DFT results

Sc6Ag5Sn, (001) surface slab, ≈7-Å-thick layer, film plane {110} in the underlying cubic frame | GGA-PBEsol | work function 3.71 eV
ScPdGa (001) surface (Pnma, no. 62), t_film = 3.7 Å | r²SCAN+SOC | work function 4.27 eV
HfZr2C3 (001) surface (I4/mmm, no. 139), t_film = 13.9 Å | LDA | work function 4.31 eV
La2PdIn2 (010) surface (C2/m, no. 12), t_film = 8.0 Å | HSE | work function 2.95 eV